{"formula": "O solute occupying an interstitial site at a Σ75 (3 -4 0)/(2 -11 10) asymmetric boundary in bcc Mo, θ = 52.2°", "case": "MLIP stability rank 42/142 (rank 1 most stable), solute coverage 0.67 atoms/nm²", "xc": "LAK + Landauer transport", "remark": "the same calculation in r2SCAN missed its lab check on pure metals' clean boundaries", "RA_doped − RA_clean [fΩ m²]": 0.041, "area-specific resistance [fΩ m²]": 1.04, "mean reflection coefficient for electrons arriving from the (3 -4 0) grain [%]": 54.5, "mean reflection coefficient for electrons arriving from the (2 -11 10) grain [%]": 53.8, "Landauer conductance per unit area [×10¹⁵ S/m²]": 0.5208}
{"formula": "Σ3 (111) symmetric tilt grain boundary about the [1-10] axis in CsCl-type NiAl, with an interstitial N", "case": "solute concentration per unit boundary area: 3.52 nm⁻²", "xc": "r2SCAN + Landauer transport", "remark": "this method missed its lab check on pure metals' clean boundaries; may not be converged", "RA_doped − RA_clean [fΩ m²]": 0.139, "area-specific resistance [fΩ m²]": 0.839, "mean electron reflectance [%]": 47.5, "Landauer conductance per unit area [×10¹⁵ S/m²]": 0.5665}
{"formula": "F at the Σ11 (113)[1-10] symmetric tilt grain boundary in fcc Ir", "case": "substituting for Ir, 2.72 solute atoms per nm²", "xc": "LAK + Landauer transport", "remark": "the same calculation in r2SCAN missed its lab check on pure metals' clean boundaries", "RA_doped − RA_clean [fΩ m²]": 0.199, "area-specific resistance [fΩ m²]": 0.499, "mean electron reflectance [%]": 50.0, "Landauer conductance per unit area [×10¹⁵ S/m²]": 1.002}
{"formula": "Si at the Σ5 (210)[001] symmetric tilt grain boundary in fcc Rh", "case": "substituting for Rh, 1.24 solute atoms per nm²", "xc": "PBEsol + Landauer transport", "remark": "the same calculation in r2SCAN missed its lab check on pure metals' clean boundaries; may not be converged", "RA_doped − RA_clean [fΩ m²]": 0.083, "area-specific resistance [fΩ m²]": 0.400, "mean electron reflectance [%]": 48.4, "Landauer conductance per unit area [×10¹⁵ S/m²]": 1.209}
{"formula": "interstitial C at the asymmetric 35.4° grain boundary (1 -4 1)/(-11 -4 5) (Σ27) in fcc Cu", "case": "site ranked 1 of 65 from the most stable by a learned potential, 1.23 solute atoms per nm²", "xc": "PBEsol + Landauer transport", "remark": "the same calculation in r2SCAN missed its lab check on pure metals' clean boundaries; the solute changed the boundary's structure", "RA_doped − RA_clean [fΩ m²]": 0.11, "area-specific resistance [fΩ m²]": 0.278, "mean electron reflectance [%]": 23.9, "Landauer conductance per unit area [×10¹⁵ S/m²]": 0.8622}
{"formula": "Zn substituting for Ru at the Σ3 (112)[1-10] symmetric tilt grain boundary in CsCl-type RuAl", "case": "2.29 solute atoms per nm²", "xc": "r2SCAN + Landauer transport", "remark": "this method missed its lab check on pure metals' clean boundaries; may not be converged", "RA_doped − RA_clean [fΩ m²]": 0.41, "area-specific resistance [fΩ m²]": 1.07, "mean electron reflectance [%]": 59.3, "Landauer conductance per unit area [×10¹⁵ S/m²]": 0.5566}
{"formula": "O at the (20-21)[1-210] symmetric tilt boundary in hexagonal close-packed Ru", "case": "interstitial dopant, areal concentration 1.39×10¹⁸ m⁻²", "xc": "PBEsol + Landauer transport", "remark": "the same calculation in r2SCAN missed its lab check on pure metals' clean boundaries; may not be converged", "RA_doped − RA_clean [fΩ m²]": 0.055, "area-specific resistance [fΩ m²]": 0.527, "mean electron reflectance [%]": 44.1, "Landauer conductance per unit area [×10¹⁵ S/m²]": 0.8355}